Q: What does HSE06 give for a F atom occupying an O lattice site in dolomite CaMgC$_2$O$_6$ (R$\bar{3}$)?
A: The (1+/0) defect level above the top of the valence band is 4.09 eV, the (1+/0) defect level below the bottom of the conduction band is 3.12 eV, the (0/1-) defect level above the top of the valence band is 4.40 eV and the (0/1-) defect level below the bottom of the conduction band is 2.81 eV.

Task: estimate the r2SCAN result for a (20$\bar{1}$)-oriented monoclinic TaAs$_2$ surface (C2/m) (top layer As, then As and Ta).
Answer: azimuthally averaged tensile surface stress 1.4 N/m

Q: What does r2SCAN with HSE06 band edges give for a N-on-B antisite in orthorhombic Ba$_4$B$_2$ON$_4$ (Cmce) (optimal growth conditions for forming the defect)?
A: The ΔH$_f$ (E$_F$ = E$_{VBM}$ + E$_g$/2) is 1.44 eV.

Q: What does r2SCAN give for the (20-1) surface of Ca3Zn4In2 (C2/m) (ending in Ca over Zn)?
A: The workfunction is 2.48 eV.

Task: estimate the HSE06 result for the (103) surface of anti-Ruddlesden–Popper Ca4As2O (I4/mmm) (ending in half a plane of Ca over As, from the bulk band edges).
Answer: ionization energy 2.41 eV

Q: What does r2SCAN give for a (103)-oriented tetragonal Fe$_2$LuSi$_2$ surface (I4/mmm) (top layer Fe, then Si)?
A: The outward shift δz of outer Fe atoms with respect to mid-slab is -0.36 angstrom.

Task: estimate the HSE06 result for the (001) surface of MgSn2F6 (P21/c) (ending in Sn over F, from the bulk band edges).
Answer: ionization energy 7.14 eV

Q: What does r2SCAN+U give for the (01-12) surface of ZrTiF6 (R-3m) (ending in F over ZrTiF4)?
A: The outward shift δz of outer F atoms with respect to mid-slab is -0.03 angstrom.

Task: estimate the r2SCAN+U result for the (2 0 -1) surface of KNiGa2(PO4)3·2H2O (C2/c) (O-terminated, with O, O and O beneath, from the bulk band edges).
Answer: EA 3.24 eV

Task: estimate the r2SCAN+U result for the (001) surface of SrCo2(PO4)2 (P-1) (ending in Co over O).
Answer: surface energy γ 0.86 J/m²

Task: estimate the DD-RSH-CAM result for a native Ga interstitial in inverse spinel Ga$_2$MgO$_4$ (P4$_1$22) (remark: further charges may be stable).
Answer: (3+/1+) defect level above the top of the valence band 5.17 eV, (3+/1+) defect level below the bottom of the conduction band 1.19 eV, (1+/0) defect level above the top of the valence band 6.32 eV and (1+/0) defect level below the bottom of the conduction band 0.04 eV

Q: What does r2SCAN give for a (100)-oriented orthorhombic NiErB$_4$ surface (Pbam) (top layer B, then B, ErNiB, B, B, ErNiB, B, B, B and B)?
A: The surface energy γ is 3.00 J/m².

Q: What does r2SCAN with HSE06 band edges give for a native O interstitial in tetragonal HfGeO$_4$ (I4$_1$/a)?
A: The zero-phonon line energy E$_{ZPL}$ for capture of an electron by the defect with charge +1 is 5.16 eV, the Franck–Condon shift for electron capture at charge +1 is 1.03 eV, the free-to-bound emission peak (radiative electron capture, initial q = +1) is 4.13 eV and the 300 K emission peak width (FWHM) for capture of a CBM electron by the +1 charge state is 0.66 eV.

Q: What does r2SCAN give for the (11-1) surface of Cu2B2SeS3 (C2) (ending in S over B, from the bulk band edges)?
A: The EA is 3.38 eV.

Task: estimate the r2SCAN result for a neutral Cu vacancy in LaCu4P3 (P4/nmm) (Cu-rich).
Answer: ΔE$_f$ without atomic relaxation 0.17 eV and variation of the total magnetic moment 0.0 Bohr magnetons

Task: estimate the r2SCAN result for a (10$\bar{1}$1)-oriented skutterudite Co$_2$Ge$_3$S$_3$ surface (R$\bar{3}$) (top layer GeS$_2$, then Ge).
Answer: workfunction 4.72 eV